DFT results

formula, case, theory, shortest distance from the molecule's Al to an inhibitor's N [Å], height of the precursor's Al above the undisturbed layer's top heavy atom [Å], net Bader charge of the adsorbed molecule [e]
bare Ru(0001), "triethylaluminium adsorbed on a full inhibitor layer of aniline (bound by aniline → C6H6N* + ½ H2; 1.9 per nm²), 1.57 nm² cell", r²SCAN+rVV10, 1.99, 1.6, 0.03